DFT results

crystal	system	functional	remark	result
F-Si(100) surface (2×1, 1 F on each dimer atom)	etch step (*Si)2SiF2 + Cl2(g) → (*Si)SiClF2 + *SiCl (Cl2 breaking the Si-Si back bond; once the site has reacted with 1 F2), 1.18 nm² cell	transition-state theory on HSE06-D3(BJ)//r²SCAN+rVV10 with a ωB97M-V cluster correction	r2SCAN+rVV10 missed its lab check on barriers; a lower path may exist; for an etchant aimed at that atom, though a free one may go elsewhere	log10 of the forward rate per vacant site (s⁻¹) from the gas at a reactant partial pressure of 1 Torr and 25 °C -16.6; log10 of the forward rate per vacant site (s⁻¹) from the gas at a reactant partial pressure of 1 Torr and 250 °C -8.4; log10 of the forward rate per vacant site (s⁻¹) from the gas at a reactant partial pressure of 1 Torr and 600 °C -3.9; base-10 logarithm of the first-order rate constant in s⁻¹ for reaction of the adsorbed reactant at 25 °C -10.2; base-10 logarithm of the first-order rate constant in s⁻¹ for reaction of the adsorbed reactant at 250 °C -0.7
H-Ge(100) surface (2×1, 1 H on each dimer atom)	etch step (*Ge)2(*GeH)GeBr + H2O(g) → (*Ge)2GeBr(OH) + *GeH2 (H2O breaking the Ge-Ge dimer bond), 1.28 nm² cell	transition-state theory on RPBE//r²SCAN+rVV10	r2SCAN+rVV10 missed its lab check on barriers	log10 of the forward rate per vacant site (s⁻¹) from the gas at a reactant partial pressure of 1 Torr and 25 °C -24.1; log10 of the forward rate per vacant site (s⁻¹) from the gas at a reactant partial pressure of 1 Torr and 250 °C -12.7; log10 of the forward rate per vacant site (s⁻¹) from the gas at a reactant partial pressure of 1 Torr and 600 °C -6.5
alpha-cristobalite SiO<sub>2</sub> (101) surface, single silanol coverage 4.9 /nm²	reaction O-ZnMe* + H → O-Zn(CH2)* + H2 (hydrogen abstraction by a radical; following O-H* + ZnMe2 → O-ZnMe* + CH4; the grafted Zn is bonded to one O of the surface), 1.63 nm² cell	transition-state theory on RPBE//r²SCAN+rVV10	not checked against measurements	log10 of the rate in s⁻¹ per unoccupied site for gas-phase reactant at 1 Torr crossing the barrier at 100 °C 1.2; log10 of the rate in s⁻¹ per unoccupied site for gas-phase reactant at 1 Torr crossing the barrier at 200 °C 1.9; log10 of the rate in s⁻¹ per unoccupied site for gas-phase reactant at 1 Torr crossing the barrier at 300 °C 2.4; log10 of the rate in s⁻¹ per unoccupied site for gas-phase reactant at 1 Torr crossing the barrier at 400 °C 2.7